GGA-PBEsol run on triclinic Bi₄Y₃InO₁₂ (P1) finished: enthalpy of formation = -2.21 eV per atom
MS-PBEl run on IrCo3Te8 (C2/m), sheet, 1 layer (remark: doubtful: it includes the strain energy of another functional's geometry) finished: enthalpy of formation = -0.22 eV per atom
BEEF-vdW run on TiRuFeAl (F-43m) (remark: doubtful: it includes the strain energy of another functional's geometry) finished: enthalpy of formation = -0.57 eV per atom
r2SCAN+SOC run on rhombohedral Ga₃B₂P₃Sb₂ (R3m) finished: enthalpy of formation = -0.03 eV per atom
GGA-PBEsol run on orthorhombic SrCa₂Ir (Cmcm) finished: enthalpy of formation = -0.22 eV per atom
SevenNet-0 (machine-learned potential) run on tetragonal TiNi₈ (I4/mmm) finished: enthalpy of formation = -0.23 eV per atom
GGA-PBEsol run on monoclinic K₂Na₂CuPdS₄ (Cm) finished: enthalpy of formation = -0.81 eV per atom
MACE-MPA-0 (machine-learned potential) run on VCr2Pt8 (Immm) finished: enthalpy of formation = -0.26 eV per atom
rVV10 run on monoclinic HfTaSnSe₆ (Cm) finished: enthalpy of formation = -0.75 eV per atom
r2SCAN+D3(BJ) run on rhombohedral Nb₃VTe₈ (R-3m), atomically thin sheet, 1 monolayer (remark: not the ground state) finished: enthalpy of formation = -0.39 eV per atom
DFT-LDA run on SrPd2Al (Pmmn) (remark: doubtful: it includes the strain energy of another functional's geometry) finished: enthalpy of formation = -0.74 eV per atom
GGA-PBEsol run on rhombohedral KCrSeTe (R3m) finished: enthalpy of formation = -0.63 eV per atom
MS1 run on monoclinic Hf₂TiN₂ (C2/m) (remark: doubtful: it includes the strain energy of another functional's geometry) finished: enthalpy of formation = -1.49 eV per atom
GGA-PBEsol run on BaSr3In2Ga2O10 (P1) finished: enthalpy of formation = -2.34 eV per atom
r2SCAN+SOC run on monoclinic La₄SiAs₂Se (P2/m) (remark: doubtful: it includes the strain energy of another functional's geometry) finished: enthalpy of formation = -1.70 eV per atom
r²SCAN run on LaLu3Cr4C2Si4 (Amm2) finished: enthalpy of formation = -0.43 eV per atom
GGA-PBEsol run on hexagonal Ca₆Pd₂Ge (P-62m) finished: enthalpy of formation = -0.49 eV per atom
r²SCAN run on W2Mo4C5Si (P3m1) finished: enthalpy of formation = -0.15 eV per atom
r2SCAN+SOC run on tetragonal YTaGe (P4/nmm) finished: enthalpy of formation = -0.68 eV per atom
r2SCAN+SOC run on hexagonal V₄InC₂As (P-6m2) (remark: doubtful: it includes the strain energy of another functional's geometry) finished: enthalpy of formation = -0.56 eV per atom
PET-OMAD-S (machine-learned potential) run on orthorhombic Ba₃Ag₃AlCd₂Ge₆ (F222) finished: enthalpy of formation = -0.40 eV per atom
GGA-PBEsol run on rhombohedral CdHg₄Se₂Te₃ (R3m) finished: enthalpy of formation = -0.20 eV per atom
SevenNet-0 (machine-learned potential) run on orthorhombic MnPt₄Co₂Ni₂ (Immm) finished: enthalpy of formation = -0.11 eV per atom
mBEEF run on orthorhombic Y₃Cu₂ (Cmmm) (remark: doubtful: it includes the strain energy of another functional's geometry) finished: enthalpy of formation = -0.22 eV per atom